V_O + 2 H near the a-HfO2/a-InGa3Zn2O8 interface, 0.1 Å into the amorphous HfO2 from interface 2
functional: HSE06 hybrid DFT
remark: one site in one model
net spin magnetic moment in charge state 0: 0.00 μB

Cl-terminated Si(100)-(2×1) (one Cl per dimer atom), surface Si atom (bonded to Cl and 2 Si, and to S of the adsorbate; 1.9 Å below the adsorbate-free surface's top heavy atom) beside reacted SO2 (inserted into a surface Si-Si bond), coverage 0.85 per nm²
functional: HSE06 ΔSCF on r2SCAN+rVV10 geometries
remark: its lab check passed, but had no case like this; other products may be lower
binding energy Eb of the silicon 2p3/2 level with respect to the vacuum level of the surface without adsorbates (calibrated to one measured line): 106.12 eV
Si 2p3/2 CLS relative to the substrate component: 1.05 eV

gas-phase reaction W(NtBu)2I2 → W(NtBu)2I + I
functional: PBE0-D3(BJ)
bond dissociation enthalpy, ΔH_298: 316.1 kJ mol⁻¹
ΔS(298 K, 1 bar) for the reaction: 154 J/(mol K)

L10 CuAu
functional: HSE06 hybrid DFT
remark: not checked against measurements; the lattice has imaginary phonons at 295 K in one or more functionals
Fermi surface area (both spin channels included): 37.5 Å⁻²
Fermi velocity averaged over the Fermi surface: 14.7 ×10⁵ m/s
DOS at EF: 0.235 states/(eV atom)

threefold-coordinated Si atom with one dangling bond and three Si neighbours, near the interface between Al2O3 and Si(001), 0.9 Å into the Si from interface 1, the upper (001) face of Si against Al2O3, total charge 0, reaction: Si-H + H′2 → Si-H′ + HH′
functional: RPBE
remark: one path at one site in one model; the same calculation in HSE06 missed its lab check
ΔEIS relative to a lone neutral passivated DB and H2 gas: 0.66 eV
final-state energy relative to the isolated neutral passivated site and gas-phase H2: 0.66 eV

Ba3Ti2O7 (Ruddlesden-Popper), stress-free, space group Fmm2, the ideal Ruddlesden-Popper cell's axes a ≤ b
functional: PBEsol on r2SCAN+rVV10 geometries
remark: not checked against measurements
avg. Ba Born effective charge (BEC, aa component): 2.73 e
average Born effective charge of Ba along the b axis: 2.73 e
average c-axis Born charge of barium: 2.85 e
avg. Ti Born effective charge (BEC, aa component): 6.27 e
average Born effective charge of Ti along the b axis: 6.27 e
average c-axis Born charge of titanium: 5.56 e

oxygen interstitial (O_i) in amorphous InGaZnO4, at a site where it rests at charge 0 as a peroxide ion, with O bonded to Ga at 1.91 Å, Ga at 2.08 Å, and O bonded to Zn at 2.00 Å, In at 2.17 Å, Fermi level at the conduction band minimum, against ½O2
functional: HSE06 hybrid DFT
remark: a learned potential made the glass; not checked against measurements, and a related check on crystals missed; a single hole may be bound too weakly; one site in one model; a lower form of another sort isn't counted
defect formation energy E^f[X^q] for q = -1: 0.61 eV

Al adatom defect in free-standing monolayer WS2 (2H phase)
functional: rev-vdW-DF2
remark: a shallow level, mostly set by the cell's size; depends on the cell's size; such values missed their lab check
(+1/0) level relative to the valence band maximum: 1.38 eV
(+1/0) level's depth below the conduction band minimum: 0.48 eV
(+1/0) charge transition level relative to the vacuum level: -4.55 eV

cubic yttrium oxide, Cu on the Y site (Cu_Y), on the 8a site with 6 O neighbours at a mean 2.28 Å, in the growth that favours it most, with chemical potentials relative to the elements of -0.48 eV for Cu and -8.04 eV for Y
functional: r2SCAN with HSE06 band edges
remark: an unsure finite-size correction; not checked against measurements
formation energy in the -4 charge state with the Fermi level at the valence band maximum: 19.77 eV

reaction Ru(chd)(CO)3* → Ru(cyclo[CH2CHCHCHCHCH])(CO)3* + H* on Ru(10-15), chd: 1,3-cyclohexadiene
functional: rev-vdW-DF2
remark: this method missed its lab check; the barrier may be far too high, as the path may not begin at the reactant's lowest pose; it probably has a faster way to split
reaction barrier measured from the adsorbed reactant: 0.83 eV
apparent activation barrier, referenced to the gas-phase reactant: -3.24 eV

reaction Mo((CH3)3CN)2Cl2(g) + 2 AlH3(N(CH3)3)(g) → Mo(s) + 2 AlCl(g) + 3/2 CH3C(CH2)CH3(g) + 2 N(CH3)3(g) + 2 HCN(g) + 5 H2(g)
functional: CCSD(T) with measured sublimation enthalpies
ΔHr at 298 K: 5.35 eV

a free-standing (101) film of 6 cation layers cut from tetragonal (P42/nmc) ZrO2, indexed on a 3.6 × 3.6 × 5.2 Å cell, bare, doped with 2 Gd for Zr and 1 O vacancy per 45 Å² cell, dopants in the outermost cation layer
functional: r2SCAN+rVV10
remark: not checked against measurements
avg. effective CN of Gd: 6.6
avg. bond length (Gd): 2.359 Å
average Bader effective charge of Gd: 2.14 e
min. Gd–Gd pair distance: 3.54 Å
shortest Gd–V_O distance: 4.05 Å
change in bond vectors far from the dopant atoms (mean): 0.04 Å

diffusion of the Sc vacancy along the Σ5 (310)[001] symmetric tilt grain boundary in L12 Al3Sc
functional: RPBE
remark: not checked against measurements
activation energy for migration along [001]: 1.33 eV
activation energy for migration along [1-30]: 3.14 eV
migration barrier along the easiest direction, referenced to bulk: -1.90 eV
migration barrier in the easiest direction minus the bulk's, plus the segregation energy: -2.24 eV

CoSi2(111) (bare, Si-Co-Si termination), Si atom (in Cl5Si2; bonded to 2 Cl and Si, and to Co of the surface) of reacted Si2Cl6 (split into Cl5Si2 (on Co) and Cl (on Co and Si)), coverage 0.91 per nm²
functional: r2SCAN ΔSCF on r2SCAN+rVV10 geometries
remark: its lab check passed, but had no case like this; other products may be lower
EB(Si 2p3/2) (EF = 0, calibrated to one experimental line): 100.67 eV
Si 2p3/2 CLS relative to the substrate component: 1.28 eV
initial-state term of ΔEB(Si 2p3/2) relative to the substrate line: 0.77 eV
ΔBE_final(Si 2p3/2) vs. substrate peak: 0.51 eV

tetragonal P42/nmc Hf0.5Zr0.5O2 with Ga substituting 6.25% of the cation sites and charge-compensating vacancies on 1.56% of the O sites, clamped to the polar phase's (001) plane at -3% biaxial strain, in its own lowest orientation, one quasi-random Hf15Zr15Ga2O63 cell
functional: r2SCAN+rVV10
effective coordination number of O: 3.1
average bond length lav of O: 2.102 Å

gaseous tantalum pentafluoride (TaF5), Ta atom (bonded to 5 F), isolated molecule
functional: HSE06 ΔSCF on r2SCAN+rVV10 geometries
remark: its lab check passed, but lacked some of these elements; its calibration, in a metal, may not carry over; less sure for a transition metal in a compound
Ta 4f7/2 binding energy (referenced to the vacuum level, calibrated to one measured line): 36.14 eV